Task: estimate the PBEsol result for Si: silicon with 2 Si added, structure d065af.
Answer: E_rel (start = 0) -0.25 eV